First-principles data

RbK2LaBr6 (R3) (+1% biaxial strain in the (0001) plane, other dimensions held) was studied in r²SCAN, where its static dielectric constant equals 5.4.
rutile SnO2 (P42/mnm) (-3% uniaxial strain along [110]) was studied in GGA-PBEsol, where its energy relative to the unstrained cell equals 12.38 meV/atom and its uniaxial stress, positive in tension equals -10.65 GPa.
Within MACE-MPA-0 (machine-learned potential), MnCo2Zn4 (R-3m) is found to have an elastic constant C44 of 42.97 GPa, a Poisson's ratio (Hill average) of 0.317, a longitudinal speed of sound in a polycrystal of 4.693 km/s, a transverse speed of sound in a polycrystal of 2.431 km/s and an elastic Debye temperature of 345.8 K.
Within GGA-PBEsol, Pt3Rh (Pm-3m) (at 6 GPa) is found to have a volume of 14.4 Å³/atom.
ordered HfS1.5Se0.5 (C2/m) was studied in vdW-DF-C09, where its hole mass (harmonic mean over directions) equals 0.308 m_e.
Within PET-OMat-S (machine-learned potential), LaCu3 (R-3m) is found to have a bulk modulus of 74 GPa.
Hg3ZnTe4 (R3m) was studied in HSE06, where its calculated smallest direct gap equals 0.286 eV.
Within MACE-MPA-0 (machine-learned potential), Nb3CoAl3Ge2 (P-62m) is found to have a formation energy of -0.41 eV/atom.
Ti3Ir2Pt (P4/mmm) was studied in revTPSS, where its volume equals 14.8 Å³/atom.
zinc-blende Si0.5Ge0.5 (F-43m) (+1% isotropic strain within the (110) plane) was studied in LDA, where its energy relative to the unstrained cell equals 2.417 meV/atom and its mean in-plane stress, positive in tension equals 1.862 GPa.
SrCaAg2Cu2Si4 (C222) was studied in LDA (VWN) (remark: doubtful: it includes the strain energy of another functional's geometry), where its energy of mixing from SrAgCuSi2 and CaAgCuSi2 in the I-4m2 structure equals 4.299 meV/atom.
Ti4N3O (Cmmm) was studied in HSE06, where its density of states within about 0.2 eV of the Fermi level equals 0.285 states/eV per atom.
Si4C3Ge (P-43m) (at 6 GPa) was studied in WC+SOC, where its density of states within about 0.2 eV of the Fermi level equals 0.134 states/eV per atom.
ordered Ga0.5In0.5S (R3m) was studied in GGA-PBEsol, where its shear modulus (Hill average) equals 28.93 GPa, its Young's modulus (Hill average) equals 74.40 GPa, its elastic constant C11 equals 103.2 GPa, its elastic constant C12 equals 43.14 GPa, its elastic constant C13 equals 35.07 GPa and its elastic constant C33 equals 90.55 GPa.
Within MACE-MPA-0 (machine-learned potential), HfNiCuAl (Imm2) is found to have a highest zone-centre vibration of the computed cell of 282.5 cm⁻¹.
GeSe (R-3m) (strained +1.2% in shear between [1-100] and [11-20]) was studied in HSE06, where its calculated band gap equals 0.15 eV. As measured, unstrained GeSe (orthorhombic, Pnma) has a band gap of 1.16 eV.
Within LDA, Ca2Pd (I4/mcm) is found to have a volume of 25.2 Å³/atom.
Within HSE06, MgPd2Ga (Fm-3m) is found to have a density of states within about 0.2 eV of the Fermi level of 0.313 states/eV per atom and a mean Fermi velocity of 10.96 10⁵ m/s.
Within DD-PBE0, AlBN2 (Pm) (+2.4% isotropic strain within the (100) plane) is found to have a calculated band gap of 3.18 eV.
Within GGA-PBEsol, BiPO4 (Cmcm) is found to have a formation energy of -2.01 eV/atom. When BiPO4 (monoclinic, P21/c) is measured, the formation enthalpy is -1173 kJ/mol.
Within r²SCAN, Ge5Sn (P-3m1) is found to have a density of 5.373 g/cm³, a mean distance to the nearest neighbour of 2.494 Å, a lattice constant a of 4.109 Å, a lattice constant c of 20.37 Å and a mean distance from the Sn site to its 4 nearest neighbours of 2.596 Å.
Within r2SCAN+rVV10, CaYAgZn (F-43m) is found to have a formation energy of -0.29 eV/atom.
Within MACE-MPA-0 (machine-learned potential), full-Heusler MnCo2Si (+1.5% isotropic strain within the (110) plane) is found to have a lowest optical phonon at the zone centre (negative if imaginary) of 214.0 cm⁻¹.
PtAu (P4/mmm) (m/n superlattice, m = 3, n = 3) was studied in GGA-PBEsol, where its volume equals 16.0 Å³/atom.